First-principles data

compound	space group	case	functional	remark	result
Ag2 La2 O5	C2/m	-3% biaxial strain in the (100) plane	SevenNet-l3i5 (machine-learned potential)	-	lowest optical phonon at the zone centre (negative if imaginary) 63.70 cm⁻¹
BaCdAsH	P4/nmm	-	DFT-r2SCAN	-	lowest optical phonon at the zone centre (negative if imaginary) 59.40 cm⁻¹
O6 Sb2 Sn1 Sr1	R3	+4.5% uniaxial strain along [0001]	DFT-PBEsol	-	lowest optical phonon at the zone centre (negative if imaginary) 55.99 cm⁻¹; mean electronic relative permittivity 4.037; long-wavelength refractive index (mean over directions) 2.009; birefringence (extraordinary less ordinary index) -0.049
ordered Cd0.8Hg0.2S0.8Te0.2	Imm2	+2% biaxial strain in the (001) plane	PET-OMat-S (machine-learned potential)	-	lowest optical phonon at the zone centre (negative if imaginary) 28.53 cm⁻¹
Ni5 Pt1	P-6m2	-	DFT-r2SCAN	doubtful: the result may have an error that comes from the set-up or the analysis	lowest optical phonon at the zone centre (negative if imaginary) -262.8 cm⁻¹
Co8 N1	Fm-3m	+4.5% shear strain between [001] and [110]	SevenNet-0 (machine-learned potential)	-	lowest optical phonon at the zone centre (negative if imaginary) 112.0 cm⁻¹
vulcanite cupric telluride	Pmmn	+3% biaxial strain in the (001) plane	rVV10	-	lowest optical phonon at the zone centre (negative if imaginary) 67.78 cm⁻¹
ordered GaSe0.25S0.75	Cm	-	HSE06+D3(BJ)	-	lowest optical phonon at the zone centre (negative if imaginary) 70.08 cm⁻¹
ordered Sc0.5Ga0.5N	Pmn21	-	DFT-PBEsol	-	lowest optical phonon at the zone centre (negative if imaginary) 131.3 cm⁻¹; mean lattice thermal conductivity at 300 K 46.44 W/(m K); mean lattice thermal conductivity at 300 K with a single isotope of each element 47.84 W/(m K)
Ag1 Au5	Cmmm	-1% uniaxial strain along [010]	PET-OMAD-S (machine-learned potential)	-	lowest optical phonon at the zone centre (negative if imaginary) 71.09 cm⁻¹
In1 V2 W1	P4/mmm	-	HISS	doubtful: a missing or small moment may come from starting with too little spin, or none	lowest optical phonon at the zone centre (negative if imaginary) 116.6 cm⁻¹
SnSTe	P63mc	-	HSE06+D3(BJ)	-	lowest optical phonon at the zone centre (negative if imaginary) 31.47 cm⁻¹